DFT results

At the PBEsol+D3 level, orthorhombic K$_2$TeI$_2$Br$_2$ (space group Fmmm) shows an E$_f$ of -1.37 eV atom⁻¹.

At the r2SCAN+rVV10 level, a neutral sulfur vacancy (VS) (site 4 of 8) in trigonal Hf$_2$TiSnS$_8$ (space group P3m1) (36-atom cell, μ$_i$ = μ$_i$(pure element)) shows a formation energy E$_f$ of 1.87 eV.

At the rVV10 level, rhombohedral trinickel carbide shows a mean density of states in a window of roughly ±0.4 eV centred on E$_F$ of 0.628 states/eV per atom.

At the HSE06 level, the (1 1 0) face of tetragonal Co$_3$Al$_2$Si (space group P4/mmm) (3.9 Å thick film) shows a mean density of states in a window of roughly ±0.2 eV centred on E$_F$ of 0.241 states/eV per atom and a maximum local spin moment of 1.744 Bohr magnetons.

At the r2SCAN+rVV10 level, a neutral niobium vacancy (VNb) in monoclinic Zr$_4$Nb$_2$C$_3$N$_3$ (space group C2/m) (36-atom cell, μ$_i$ = μ$_i$(pure element)) (remark: doubtful: it includes the strain energy of another functional's geometry) shows a formation energy E$_f$ of 4.07 eV.

According to GGA-PBEsol, zinc substituting for cobalt (ZnCo) in monoclinic AgCoF$_4$ (space group P2/m) (1 of 4 replaced) has an a-axis lattice constant of 5.049 Å, a unit-cell parameter b of 3.137 Å, a lattice parameter c of 5.081 Å, an average of the 6 shortest interatomic distances from the doping site of 2.038 Å and a change in average atomic volume of -0.724 %.

At the GGA-PBEsol level, monoclinic Cs$_3$La$_3$TeS$_5$ (space group Cm) (remark: doubtful) shows a harmonic mean of the directional hole effective masses of 0.817 m0.

According to r2SCAN+D3(BJ), a neutral copper vacancy (VCu) in trigonal Ba$_3$Mg$_2$Cu$_2$Sb$_4$ (space group P-3m1) (supercell of 44 atoms) (remark: doubtful: the moment doesn't fit the electron count, so bands are partly filled on this k-mesh) has a total magnetic moment per cell of 0.555 Bohr magnetons and a maximum local spin moment of 0.055 Bohr magnetons.

At the HSE06 level, a neutral rhodium vacancy (VRh) (11-fold site) in hexagonal HfRh$_6$SiP$_3$ (space group P-6) (33-atom cell, μ$_i$ = μ$_i$(pure element)) (remark: doubtful: it includes the strain energy of another functional's geometry) shows a formation energy E$_f$ of 2.36 eV.

At the r²SCAN level, the (100) surface of CuNb2O6 (space group P-1) (3.6 Å film) (remark: not the ground state) shows a calculated energy gap of 1.01 eV. Experiment gives CuNb2O6 (phase not stated) a band gap of 1.9 eV (powder, p-type, solution combustion synthesis, calcined at 600 C).

According to GGA-PBEsol, rhombohedral TaMo$_6$ (space group R-3m) has an E$_f$ of -0.08 eV atom⁻¹.

At the LDA level, Ir7Rh3 (space group C2/m) shows a mean density of states in a window of roughly ±0.2 eV centred on E$_F$ of 1.032 states/eV per atom.

According to GGA-PBEsol, indium substituting for aluminum (InAl) (site 2 of 3) in orthorhombic Sr$_2$AuAg$_3$Al$_4$ (space group C222) (1 of 12 replaced) has an energy of substitution of -0.03 eV.

At the BEEF-vdW level, the (1 0 0) face of monoclinic Ag$_2$SbF$_8$ (space group C2/m) (10.0 Å thick film) (remark: doubtful: it includes the strain energy of another functional's geometry) shows a specific surface energy of 0.15 J/m2.

At the SCAN level, the (0 1 0) face of orthorhombic GaBiO$_4$ (space group Cmmm) (10.1 Å thick film) (remark: doubtful: it includes the strain energy of another functional's geometry) shows a specific surface energy of 0.75 J/m2.

At the r²SCAN level, a neutral cadmium vacancy (VCd) (site 1 of 5) in rhombohedral Cd$_5$Zn$_2$Te$_7$ (space group R3m) (supercell of 42 atoms) shows a calculated max. energy gap near E$_F$ of 0.950 eV and a calculated energy separation between the highest filled and lowest empty states of 0.000 eV.

At the HSE12s level, monoclinic AuZn$_5$ (space group P2$_1$/m) shows a calculated energy gap of 0.00 eV.

At the EV93 level, lead substituting for indium (Pb$_{\mathrm{In}}$) in monoclinic In$_2$V$_2$O$_7$ (space group C2/m) (25% Pb-doped) shows a total magnetic moment per cell of 2.995 Bohr magnetons and a maximum local spin moment of 0.879 Bohr magnetons.

According to HSE06, trigonal Ca$_2$CdO$_3$ (space group P-3m1) has a calculated energy gap of 3.87 eV.

According to GGA-PBEsol, Bi substituting for Mg (site 1 of 3) in Mg3CdZn4S8 (space group P3m1) (1 in 9) has an energy of substitution of 3.91 eV.

According to GGA-PBEsol, orthorhombic Nb$_6$Mo$_2$CoNi$_3$Cu$_4$ (space group Fmm2) has a net spin moment of 0.03 Bohr magnetons per atom.

According to optB88-vdW, Nb substituting for Zr in Zr2TiIr2In3 (space group Amm2) (1 in 6) has a mean density of states in a window of roughly ±0.4 eV centred on E$_F$ of 0.528 states/eV per atom.

At the r²SCAN level, the (0 1 0) face of orthorhombic Cu$_6$Zn$_5$Al (space group Cmmm) (12.6 Å thick film) shows a specific surface energy of 1.36 J/m2.

According to r²SCAN, gold substituting for iridium (AuIr) (next to 1 Cr and 11 Ir) in tetragonal CrIr$_8$ (space group I4/mmm) (1 of 24 replaced) has an a-axis lattice constant of 8.125 Å, a lattice parameter c of 3.820 Å, an average of the 12 shortest interatomic distances from the doping site of 2.764 Å and a change in average atomic volume of 0.780 %.